Computed values

formula  space group  case  theory  remark  result  observed
hexagonal GaSH  #187  -  r2SCAN  -  volumetric mass density 4.740 g/cm^3; nearest-neighbor distance averaged over all atoms 2.198 angstrom; a-axis lattice constant 3.405 angstrom; lattice constant c 3.585 angstrom; avg. NN distance at the Ga site (3 neighbors) 1.966 angstrom  -
rhombohedral CsRb2Au3As2  #166  -  HSE06  -  theoretical smallest valence-to-conduction band gap at the same k-point 1.817 eV; hole effective mass (harmonic mean over directions) 0.611 m₀  -
tetragonal Ni7Al  #139  (100) in-plane biaxial strain of +1.5%, no out-of-plane cell relaxation  PBEsol  without LO-TO splitting  highest optical phonon frequency at Γ 327 cm-1  -
orthorhombic Cu2MgTiS2Se2  #42  -  r2SCAN+rVV10  -  enthalpy of formation -0.98 eV per atom  -
monoclinic Pb3SSe2  #12  -  r2SCAN  -  maximum phonon frequency at Γ (simulation cell) 202.4 cm-1  -
Pb2Sb2O7  Imma  -  MACE-MPA-0 (machine-learned potential)  -  wavenumber of the lowest-lying optical phonon at the Brillouin zone centre (negative if imaginary) -40.26 cm-1  -
LaAuGa  Imm2  -  PBEsol  -  isotropic Poisson ratio (VRH) 0.311; longitudinal acoustic velocity (polycrystalline average) 3.608 km s⁻¹; polycrystalline shear wave velocity 1.890 km s⁻¹; θD from the mean sound velocity 223.5 K  -
orthorhombic Hf5ZrAuSn  #25  -  r2SCAN+SOC  doubtful: it includes the strain energy of another functional's geometry  enthalpy of formation -0.32 eV per atom  -
HfMoSi  P-62m  on the lattice of TaMoSi  AM05  -  electronic density of states near the Fermi level (within about 0.2 eV) 0.889 states/eV per atom  -
cubic Ag2LiGaF6  #225  -  r2SCAN  -  wavenumber of the lowest-lying optical phonon at the Brillouin zone centre (negative if imaginary) -98.93 cm-1; mean electronic dielectric constant ε∞ 2.704; zero-frequency electronic refractive index (directional average) 1.644; birefringence (ne − no) 0.000  -
orthorhombic Cd2Hg2S3Se  #25  -  AM05  -  volume per atom 26.3 Å^3/atom  -
L12 MnNi3  Pm-3m  +1.6% biaxial strain in the (001) plane, other dimensions held  PBEsol  -  theoretical band gap 0.00 eV  unstrained MnNi3 (ordered fcc, Pm-3m): band gap = 0 eV (metallic, no gap)